r²SCAN run on 4H-SiC (P63mc) with Tl on 2.78% of the Si sites (1.3×10²¹ cm⁻³), periodic array of neutral dopants, site beside 4 C (hexagonal), at the undoped r2SCAN lattice, site symmetry 3m (remark: not checked against measurements; another form is close in energy, and other methods may prefer it) finished: mean linear lattice strain if the cell were freed = 0.551 %, lattice strain along c if the cell were freed = 0.689 %, lattice strain perpendicular to c if the cell were freed = 0.482 %, linear lattice strain per dopant density = 4.10 Å³, computed change in the band gap from the dopants' lattice strain alone = -0.009 eV
DD-r2SCAN run on HfZrO₄ in Pc, no. 7, Ti–Mg defect pair (Ti_Hf–Mg_Hf), an ordered alloy, in its lowest form at each charge (remark: its two charges lie on unlike sites or axes; not checked against measurements) finished: transition level above valence band (0/-2) = 1.42 eV, pressure coefficient of the transition level's height above the valence band (0/-2) = 5 meV/GPa, pressure coefficient of the transition level's depth below the conduction band (0/-2) = 9 meV/GPa
rev-vdW-DF2 run on SiH₃I on Si-terminated Mo₅Si₃(110) (remark: this method missed its lab check on binding energies; some starts fell apart, so it may be short-lived) finished: harmonic free energy of adsorption at 10 Pa (200 °C) = -0.17 eV, harmonic free energy of adsorption at 10 Pa (300 °C) = 0.08 eV, harmonic free energy of adsorption at 10 Pa (400 °C) = 0.34 eV
DD-r2SCAN run on cubic BAs in F4̄3m, no. 216, H in an interstitial position (Hᵢ), net spin 1 μB at charge 0 and 0 μB at charge -1, in a metastable form at charge -1 (remark: such values missed their lab check) finished: emission width at 0 K (electron capture at charge 0) = 0.11 eV, emission width at 0 K (hole capture at charge -1) = 0.15 eV
HSE06 run on H interstitial defect in a low-density amorphous InGaZnO₄ network (4.75 g cm⁻³), 168-atom sample no. 4 (remark: a learned potential made the glass; the activation energy is too high, to judge by measurements) finished: long-range migration barrier from the deepest site (charge +1) = 1.23 eV
rev-vdW-DF2 run on CH3OH adsorbed on Rh(111) precovered with 1.9 (Cp) per nm², 1.57 nm² cell (remark: this method missed its lab check on clean surfaces; the clean surface's cell may differ in width; it binds differently on the clean surface) finished: change in adsorption energy from the clean surface (positive if weaker) = 0.12 eV
RPBE//rev-vdW-DF2 run on H loss from adsorbed SiHCl₃ to give SiCl₃* and H* on the Ni/Si termination of NiSi(111) after preadsorption of 6.9 Cl atoms nm⁻², 1.16 nm² cell (remark: the barrier may be too high, as the path starts above the reactants' lowest state; the layer rearranges into a higher form than its reference, and a lower one may exist; the reactant is unbound in this method, so this means little) finished: activation barrier from the adsorbed reactant = 1.97 eV
r2SCAN+rVV10 run on NH₂ adsorbed on bare 4H-SiC(112̄0), coverage 0.93 per nm², intact (remark: this method missed its lab check) finished: adsorption energy (negative if bound) = -3.45 eV
r2SCAN on HSE06 geometries run on theta-Al2O3 in C2/m, F on O's site next to Mg on Al's site, charge +1, spin 1/2, on the O site with 3 Al at a mean 1.83 Å and the Al site with 6 O at a mean 1.93 Å, about C1 symmetry, nucleus: O with 2 Al at 1.83 to 1.98 Å and 1 Mg at 2.10 Å, with the most spin (remark: HSE06, which gave the structure, may spread the hole too far; in a test radical the isotropic part was over 25% off the all-electron value) finished: isotropic ¹⁷O hyperfine coupling a = -73.3 MHz, axial ¹⁷O hyperfine coupling b (A∥ = a + 2b) = -91.1 MHz
r2SCAN+rVV10 run on Ru(0001), with a quarter layer of O in hcp hollows (2×2), band of the antisymmetric deformation of CH3 bonded to N (mixed with the antisymmetric deformation of CH3 bonded to Si; the 2nd highest in wavenumber of 3 such; 2 modes per cell) at the reacting site after the step SiMe3(NMe2) → SiMe3* + NMe2*, 1.0 nm² cell (remark: such values missed their lab check in r2SCAN+rVV10; the product may have lower forms) finished: harmonic wavenumber of the band's lowest mode = 1455 cm-1, harmonic wavenumber of the band's highest mode = 1472 cm-1
r²SCAN run on GaN (P63mc) with P on 6.25% of the N sites (2.7×10²¹ cm⁻³), periodic array of neutral dopants, at the undoped r2SCAN lattice, no spin-orbit coupling (remark: not checked against measurements; the valence band edge is ill-defined) finished: computed mean energy of the impurity band in the gap (above the valence band edge) = 0.32 eV, computed bottom of the impurity band in the gap (above the valence band edge) = -0.27 eV, computed top of the impurity band in the gap (above the valence band edge) = 0.81 eV, filling of the impurity band in the gap = 100 %, share on P of the impurity band in the gap = 28 %, share on P's neighbors of the impurity band in the gap = 24 %
DD-RSH-CAM run on Ga7AlAs8 in F-43m, K on Al's site, an ordered alloy (remark: may be too deep; a charge may not be stable) finished: emission width at 300 K (electron capture at charge -1) = 0.35 eV